DFT results

Calculations on the reaction OH* + Hhfac → hfac* + H2O (Hhfac = hexafluoroacetylacetone (enol)) on SiOCH, modeled as methylated amorphous SiO₂ with 2.8 Si-CH₃ and 1.4 OH per nm² (lateral cell area 1.45 nm², under 10 Pa of gas) with transition-state theory on optB88-vdW//r2SCAN+rVV10 (remark: r2SCAN+rVV10 missed its lab check on sticking probabilities; one patch of a glass that a learned potential made; the slab may have a lower form) yield an Arrhenius E_a of the reaction from the adsorbed state at 250 °C of 1.18 eV, a decadic logarithm of the rate coefficient in s⁻¹ for reaction out of the adsorbed state at 250 °C of 1.3, a common logarithm of the rate coefficient for the reverse process (per second) at 250 °C of 6.8 and a decadic logarithm of the reaction probability per incident molecule at 250 °C of -8.1.